Formula	Case	Theory	Remark	E_b of the pristine domain wall (same wall area) [eV]
a proton bound to O at the 180° domain wall on (110) in polar orthorhombic (Pca21) Hf0.5Zr0.5O2	with the tetragonal pattern reversed and the polar layers in register, cations ordered in planes that alternate along c, charge +1, defect at (0.25, 0.75, 0.25) of the non-polar parent's cell, 3-fold O site, one defect per 74 Å² of wall, wall moving with oxygen crossing the cation plane	LDA on r2SCAN+rVV10 geometries	not checked against measurements; depends on the cell's width	0.257
Cr replacing Ga at the 180° (21-30) DW in wurtzite-phase GaN	IDB* domain wall, kink-to-kink distance 2½ cells, step carried by the kinks already present, charge state q = 0, planar defect density of 1 per 87 Å² of wall	LDA on r2SCAN+rVV10 geometries	not checked against measurements	1.146
La in place of Hf at the 180° domain wall on (010) in polar orthorhombic (Pca21) HfO2	with the tetragonal pattern reversed and the polar layers in register, which is locally Pbca, at +1% biaxial strain across the polar axis, charge -1, defect at (0, 0, 0) of the non-polar parent's cell, one defect per 53 Å² of wall, wall moving with oxygen crossing the cation plane	HSE06 on r2SCAN+rVV10 geometries	not checked against measurements	0.973
paired La_Hf and V_O at the 180° DW on (110) in o-Hf0.5Zr0.5O2 (Pca2_1)	tetragonal pattern inverted, polar layers aligned, layer-by-layer cation ordering along c, defect charge q = +1, located at (0, 0, 0) and (0.25, -0.25, -0.25) of the non-polar parent cell, 3-coordinate O site, one defect per 74 Å² of wall, oxygen crossing the cation plane as the wall moves	PBEsol on r2SCAN+rVV10 geometries	not checked against measurements; depends on the cell's width	0.256
Ba replacing Al at the 180° (11-20) DW in wurtzite-phase AlN	armchair IDB with a defect of charge -1 per 107 Å² of wall, coherent flat-wall migration	PBEsol on r2SCAN+rVV10 geometries	not checked against measurements	1.873